Simulation summary

rev-vdW-DF2 predicts that W(CH3) adsorbed on Si-terminated tetragonal WSi2(112) precovered with 4.8 CH per nm² (1.24 nm² cell) (remark: the surface itself rearranges) has a net Bader charge on the adsorbate of 0.09 e, a work function change on adsorption of 0.11 eV and a highest harmonic wavenumber of the adsorbate of 2995 cm-1.

RPBE//rev-vdW-DF2 predicts that the reaction Si3H8* → SiH3SiHSiH3* + H* on Si-terminated C54-TiSi2(111) precovered with 5.9 I per nm² (1.36 nm² cell) (remark: it may split as it lands; the layer has a lower arrangement that the search missed; the reactant is unbound in this method, so this means little) has an activation barrier from the adsorbed reactant of 1.78 eV.

ωB97X-D3(BJ) predicts that the gas-phase ligand exchange Pt(CH3)3Cp + Zn(C2H5)2 → Pt(C2H5)(CH3)2Cp + Zn(C2H5)(CH3) has a Pt-C distance (new bond in the first product) of 2.05 Å, a Pt-C Mayer bond order (new bond in the first product) of 0.91, a Hirshfeld charge on the Pt in the first product of 0.49 e, a Zn-C distance (new bond in the second product) of 1.94 Å, a Zn-C Mayer bond order (new bond in the second product) of 1.01 and a Hirshfeld charge on the Zn in the second product of 0.48 e.

rev-vdW-DF2 on r2SCAN+rVV10 geometries predicts that one H2 molecule in a-HfAl$_{2}$O$_{5}$ (at one cell's lowest site, centred 2.3 Å from the nearest atom of the undisturbed glass, closest contact H to O 2.27 Å) (remark: not checked against measurements; a learned potential made the glass; for the intact gas, which may also react with the glass) has a solution energy (from the free gas, negative if bound) of 0.33 eV.

r2SCAN meta-GGA gives Li substituting for Be in wurtzite BeO (charge -1) (remark: such values missed their lab check) an initial-state O 1s binding-energy shift from the perfect crystal (mean over 3 atoms 1.8 Å from the defect's centre, the lower in value of 2 sorts there) of -1.58 eV, an initial-state O 1s binding-energy shift from the perfect crystal (one atom 1.8 Å from the defect's centre, the higher in value of 2 sorts there) of -1.51 eV and an initial-state O 1s binding-energy shift from the perfect crystal (one atom 2.7 Å from the defect's centre) of -0.62 eV.

r2SCAN+rVV10 gives a C atom (bonded to 3 H and C) of intact adsorbed acetic acid on hexagonal La$_{2}$O$_{3}$ with a bare (0001) surface (coverage 0.83 per nm²) (remark: at best metastable, as a reacted form is lower) a bond length C-H of 1.09 Å, a bond length C-C of 1.52 Å and a height above the adsorbate-free surface's top heavy atom of 2.7 Å.

r2SCAN meta-GGA predicts that the recoil ejection of HfS4 from the surface of reconstructed bare monoclinic HfO$_{2}$(001), then sulfur-substituted (S for O, 8.5 per 100 Å²) (kick along the outward normal to the group HfS4 as a whole with ligands that it shared with its neighbours, which has 2 Hf-O and 7 S-Hf bonds to the surface and whose Hf lies 1.38 Å below the highest atom, 1.06 nm² cell at 0 K) has a mean Bader charge of the O bonded to it (before the kick) of -1.33 e.

GGA-PBEsol predicts that the band of the bend of OH bonded to Mg and Si (mixed with the motion of the slab's own bonds; one mode per cell) at the reacting site after the step Mg-O-H* + Hf(NMe2)4 → Mg-O-Hf(NMe2)3* + HNMe2 (earlier: MgCp2 binds at O-H and loses Cp as CpH, then H2O replaces the grafted group's Cp with OH, releasing CpH) on (101)-oriented alpha-cristobalite SiO$_{2}$ with 4.9 Q3 Si-OH surface sites per nm² (1.6 nm² cell) (remark: not checked against measurements; the product may have lower forms; rough, from few k-points) has an infrared intensity (per cell, summed over both in-plane directions) of 34 km/mol.

rev-vdW-DF2//r2SCAN+rVV10 predicts that the ligand transfer F* + AlCl(CH3)2 → Cl* + AlF(CH3)2, which hands Cl to a top Hf atom (originally bonded to 6 F) on HfF$_{4}$ ($\bar{1}$11) (1.78 nm² cell) (remark: r2SCAN+rVV10 missed its lab check on barriers; a higher saddle may lie on the way; a lower path may exist; a more strongly bound state lies off this path) has an overall barrier (largest rise from any state to a later one, desorption included) of 1.35 eV.

RPBE//rev-vdW-DF2 predicts that the reaction Ru(tmm)(CO)3* → Ru(CO)3* + tmm* on Al/Ru-terminated RuAl(110) (tmm: trimethylenemethane) (remark: this method puts whole depositions too far uphill; a pose with a barely broken bond is lower) has a reaction energy (each species adsorbed separately) of -0.86 eV.

PBE0-D3(BJ)//ωB97X-D3(BJ) predicts that the protonolysis reaction GeCl$_{4}$(g) + CH$_{3}$C(O)OH(g) → GeCl$_{3}$OC(CH$_{3}$)(O)(g) + HCl(g) has a reaction enthalpy at 298 K of 34.7 kJ/mol.

LAK on r2SCAN geometries predicts that a Ga atom (bonded to 4 O; 3.94 Å from the defect) at interstitial H (charge -1; as H on metal; nearest metals Zn at 1.7 Å, Zn at 1.8 Å, Zn at 2.7 Å, Zn at 3.0 Å and Zn at 3.3 Å) in amorphous Ga-Zn mixed oxide with a molar Ga-to-Zn ratio of 1:2 (remark: such values missed their lab check; a learned potential made the glass; usually not the lowest form at this charge; includes a lasting rearrangement of the glass) has a quadrupole coupling C_Q of ⁷¹Ga of -18.9 MHz.